Q: What does MACE-MPA-0+D3(BJ) (machine-learned potential) give for HgCd$_7$S$_6$Te$_2$ (space group P3m1, no. 156) (under biaxial strain of +2% in the (0001) plane)?
A: The volume per atom is 28.3 Å^3/atom.

Task: estimate the DFT-LDA result for Pb$_8$S$_3$Se$_5$ (space group P2/m, no. 10).
Answer: volume per atom 27.2 Å^3/atom

Task: estimate the r2SCAN meta-GGA result for Pt$_2$AgZn (space group Pmmm, no. 47).
Answer: volume per atom 15.2 Å^3/atom

Task: estimate the r2SCAN meta-GGA result for In$_4$N$_3$Sb (space group Pmm2, no. 25).
Answer: volume per atom 19.2 Å^3/atom

Q: What does GGA-PBEsol give for Cu$_3$TaTe$_4$ (copper tantalum telluride) (space group P$\bar{4}$3m, no. 215)?
A: The volume per atom is 25.2 Å^3/atom.

Q: What does PET-OMat-S+D3(BJ) (machine-learned potential) give for Al$_3$B$_3$N$_5$P (space group P3m1, no. 156) (external pressure of 2 GPa)?
A: The volume per atom is 9.4 Å^3/atom.

Q: What does SevenNet-0 (machine-learned potential) give for ZrNiSi$_2$ (space group Pmn2$_1$, no. 31)?
A: The volume per atom is 14.4 Å^3/atom.

Q: What does GGA-PBEsol give for HfNb$_6$N$_7$ (space group R$\bar{3}$m, no. 166)?
A: The volume per atom is 10.6 Å^3/atom.